Relaxed structures from a DFT study of Si on Ga's site next to a vacancy of Ga in GaN (P63mc)

They can include metastable forms, forms that only their symmetry keeps from distorting, and reference structures, such as a clean host or a free molecule. Many lattices were held, and may come from another functional. Learned potentials proposed many of the starting structures, and made any amorphous part.

A supercell with the defect (34 Ga, 36 N and 1 Si atoms, charge -1, net moment 1 μB), relaxed in r2SCAN:
71
Lattice="-7.9599 2.7574 5.1846 7.9599 -2.7574 5.1846 4.7759 8.2721 5.1846" pbc="T T T"
N -0.003 1.846 1.954
Ga 1.582 0.867 2.518
Ga -1.597 0.935 2.609
N 6.405 -1.825 4.547
N 1.598 0.948 4.514
N 4.767 0.925 4.51
N 3.178 3.662 4.523
N -1.592 0.959 4.561
N -0.028 3.688 4.556
N -3.322 3.767 4.597
Ga 4.79 -0.914 5.179
Ga -3.273 1.827 5.185
Ga 0.011 1.837 5.193
Ga 3.177 1.829 5.174
Ga 6.358 1.833 5.189
Ga -1.618 4.613 5.193
Ga 1.592 4.592 5.189
Ga 4.79 4.575 5.209
Ga 3.186 7.386 5.218
N -4.772 4.608 6.966
N 4.782 -0.896 7.132
N -3.185 1.837 7.137
N 0.016 1.83 7.149
N 3.191 1.838 7.11
N -1.594 4.593 7.139
N 7.968 4.579 7.142
N -0.003 7.334 7.128
N 6.355 1.834 7.156
N 1.602 4.581 7.153
N 4.76 4.584 7.159
N 3.169 7.363 7.158
N 6.35 7.335 7.258
Ga -3.192 3.67 7.741
Ga 7.918 6.446 7.741
Ga -1.589 0.925 7.773
Ga 1.62 0.917 7.84
Ga 4.753 0.927 7.782
Ga 7.956 0.913 7.782
Ga 3.186 3.649 7.793
Ga 0 3.664 7.79
Ga 6.374 3.685 7.775
Ga 9.559 3.681 7.781
Ga -4.768 6.435 7.756
Ga -1.584 6.435 7.792
Ga 1.587 6.434 7.794
Ga 4.797 6.454 7.769
Ga 0.001 9.187 7.81
N 1.73 1.184 9.724
N -0.018 3.69 9.74
N 6.373 3.682 9.727
N 9.559 3.673 9.739
N -1.595 6.421 9.743
N 1.612 6.378 9.741
N 7.988 6.427 9.737
N -3.367 9.084 9.659
N 0.108 9.095 9.668
N 3.229 3.56 9.794
N 4.751 6.424 9.756
Si 3.156 1.846 10.349
Ga 6.376 7.363 10.326
Ga 0.064 1.825 10.371
Ga 1.593 4.561 10.377
Ga 4.792 4.6 10.381
Ga 7.967 4.602 10.373
Ga 0.002 7.373 10.365
Ga 3.166 7.368 10.364
N 1.593 4.588 12.33
N 4.787 4.594 12.326
N 3.183 7.359 12.32
N 6.381 7.372 12.309
Ga 4.806 6.457 12.935

A supercell with the defect (34 Ga, 36 N and 1 Si atoms, charge -1, net moment 1 μB), relaxed in HSE06:
71
Lattice="-7.9599 2.7574 5.1846 7.9599 -2.7574 5.1846 4.7759 8.2721 5.1846" pbc="T T T"
N 0 1.847 1.955
Ga 1.581 0.864 2.522
Ga -1.595 0.937 2.611
N 6.407 -1.824 4.548
N 1.601 0.949 4.521
N 4.77 0.927 4.51
N 3.178 3.662 4.523
N -1.582 0.958 4.561
N -0.027 3.689 4.557
N -3.319 3.768 4.597
Ga 4.791 -0.911 5.18
Ga -3.27 1.821 5.184
Ga 0.014 1.837 5.194
Ga 3.178 1.828 5.172
Ga 6.361 1.835 5.188
Ga -1.617 4.613 5.194
Ga 1.59 4.592 5.189
Ga 4.788 4.558 5.213
Ga 3.166 7.394 5.223
N -4.77 4.608 6.967
N 4.786 -0.893 7.132
N -3.182 1.837 7.139
N 3.195 1.84 7.109
N -1.592 4.594 7.14
N 7.968 4.58 7.144
N -0.002 7.333 7.129
N 0.016 1.832 7.151
N 6.357 1.835 7.156
N 1.603 4.581 7.153
N 4.762 4.585 7.16
N 3.171 7.364 7.16
N 6.353 7.335 7.281
Ga -3.189 3.668 7.739
Ga 7.919 6.448 7.743
Ga -1.588 0.926 7.771
Ga 1.623 0.922 7.837
Ga 4.755 0.928 7.78
Ga 7.957 0.913 7.782
Ga 3.187 3.648 7.792
Ga 0.002 3.665 7.79
Ga 6.377 3.685 7.776
Ga 9.557 3.682 7.778
Ga -4.769 6.434 7.753
Ga -1.582 6.436 7.791
Ga 1.588 6.434 7.796
Ga 4.8 6.456 7.775
Ga 0.006 9.187 7.817
N -3.403 9.066 9.644
N 1.729 1.196 9.718
N -0.017 3.693 9.74
N 6.374 3.681 9.728
N 9.557 3.673 9.738
N -1.593 6.425 9.743
N 1.615 6.374 9.742
N 7.993 6.427 9.744
N 0.124 9.091 9.666
N 3.231 3.562 9.794
N 4.752 6.421 9.764
Si 3.158 1.848 10.348
Ga 6.379 7.363 10.324
Ga 0.066 1.83 10.372
Ga 1.594 4.561 10.377
Ga 4.794 4.597 10.38
Ga 7.966 4.602 10.374
Ga 0.008 7.379 10.363
Ga 3.166 7.369 10.361
N 1.594 4.588 12.331
N 4.787 4.591 12.325
N 3.18 7.361 12.318
N 6.382 7.372 12.314
Ga 4.802 6.456 12.91

A supercell with the defect (34 Ga, 36 N and 1 Si atoms, charge -1, net moment 1 μB), relaxed in PBEsol:
71
Lattice="-7.9599 2.7574 5.1846 7.9599 -2.7574 5.1846 4.7759 8.2721 5.1846" pbc="T T T"
N -0.007 1.843 1.95
Ga 1.583 0.884 2.523
Ga -1.6 0.927 2.6
N 6.398 -1.831 4.547
N 1.59 0.941 4.514
N 4.763 0.92 4.512
N 3.168 3.648 4.522
N -1.596 0.955 4.554
N -0.034 3.686 4.552
N -3.319 3.764 4.593
Ga 4.791 -0.921 5.178
Ga -3.251 1.84 5.192
Ga 0.007 1.838 5.192
Ga 3.173 1.827 5.173
Ga 6.35 1.837 5.185
Ga -1.618 4.617 5.192
Ga 1.591 4.592 5.181
Ga 4.774 4.613 5.185
Ga 3.21 7.354 5.192
N -4.774 4.61 6.972
N 4.775 -0.899 7.135
N -3.184 1.839 7.139
N 0.013 1.829 7.146
N 3.185 1.835 7.11
N -1.596 4.594 7.137
N 1.597 4.581 7.148
N 4.756 4.583 7.15
N 7.963 4.579 7.14
N -0.008 7.339 7.132
N 3.167 7.361 7.148
N 6.351 1.833 7.152
N 6.364 7.336 7.295
Ga -3.192 3.673 7.746
Ga -1.588 0.919 7.775
Ga 1.614 0.915 7.839
Ga 4.75 0.928 7.777
Ga 7.952 0.913 7.779
Ga 3.183 3.65 7.784
Ga -0.002 3.665 7.788
Ga 6.365 3.685 7.771
Ga 9.559 3.679 7.785
Ga -4.77 6.443 7.76
Ga -1.592 6.437 7.79
Ga 1.587 6.434 7.785
Ga 4.785 6.446 7.754
Ga 7.936 6.435 7.755
Ga -0.015 9.192 7.795
N 1.722 1.177 9.723
N -0.024 3.689 9.738
N 6.364 3.684 9.724
N 9.538 3.673 9.738
N -1.604 6.424 9.74
N 1.607 6.381 9.735
N 4.749 6.426 9.742
N 7.982 6.427 9.743
N -3.332 9.104 9.675
N 0.145 9.082 9.662
N 3.224 3.57 9.787
Si 3.152 1.852 10.347
Ga 6.366 7.359 10.335
Ga 0.054 1.82 10.366
Ga 1.587 4.56 10.374
Ga 4.787 4.604 10.381
Ga 7.961 4.597 10.373
Ga -0.006 7.354 10.368
Ga 3.165 7.364 10.365
N 1.588 4.587 12.326
N 4.783 4.594 12.319
N 3.177 7.359 12.313
N 6.368 7.368 12.311
Ga 4.789 6.45 12.986

A supercell with the defect (34 Ga, 36 N and 1 Si atoms, charge -1, net moment 1 μB), relaxed in RPBE:
71
Lattice="-7.9599 2.7574 5.1846 7.9599 -2.7574 5.1846 4.7759 8.2721 5.1846" pbc="T T T"
N -0.009 1.842 1.952
Ga 1.583 0.873 2.508
Ga -1.603 0.928 2.602
N 6.399 -1.83 4.547
N 1.587 0.939 4.502
N 4.76 0.92 4.513
N 3.174 3.654 4.523
N -1.611 0.959 4.558
N -0.034 3.685 4.555
N -3.326 3.769 4.597
Ga 4.789 -0.922 5.178
Ga -3.27 1.846 5.193
Ga 0.004 1.835 5.191
Ga 3.169 1.828 5.171
Ga 6.351 1.832 5.188
Ga -1.62 4.616 5.193
Ga 1.592 4.593 5.183
Ga 4.782 4.619 5.188
Ga 3.226 7.356 5.194
N -4.774 4.61 6.966
N 4.77 -0.901 7.139
N -3.185 1.839 7.139
N 0.016 1.825 7.148
N 3.18 1.833 7.11
N -1.596 4.593 7.139
N 7.965 4.578 7.142
N -0.007 7.342 7.134
N 3.169 7.361 7.15
N 6.351 1.83 7.155
N 1.597 4.582 7.151
N 4.755 4.582 7.153
N 6.363 7.333 7.225
Ga -3.195 3.674 7.746
Ga 7.926 6.439 7.745
Ga 4.794 6.45 7.745
Ga -1.589 0.919 7.775
Ga 4.747 0.928 7.78
Ga 7.953 0.911 7.781
Ga 3.183 3.649 7.787
Ga -0.002 3.662 7.788
Ga 6.365 3.684 7.772
Ga 9.561 3.679 7.786
Ga -4.769 6.441 7.759
Ga -1.591 6.436 7.791
Ga 1.588 6.435 7.785
Ga -0.022 9.195 7.8
Ga 1.615 0.908 7.851
N 1.732 1.137 9.744
N -0.022 3.682 9.739
N 6.367 3.684 9.726
N 9.551 3.675 9.741
N -1.602 6.42 9.742
N 1.603 6.387 9.738
N 4.749 6.427 9.736
N 7.979 6.429 9.735
N -3.276 9.131 9.696
N 0.091 9.108 9.68
N 3.22 3.559 9.791
Si 3.15 1.847 10.349
Ga 6.366 7.361 10.333
Ga 0.061 1.81 10.367
Ga 1.586 4.56 10.374
Ga 4.787 4.605 10.38
Ga 7.966 4.599 10.372
Ga -0.011 7.361 10.369
Ga 3.166 7.366 10.366
N 1.588 4.588 12.327
N 4.784 4.598 12.322
N 3.182 7.357 12.317
N 6.368 7.37 12.306
Ga 4.797 6.453 12.994
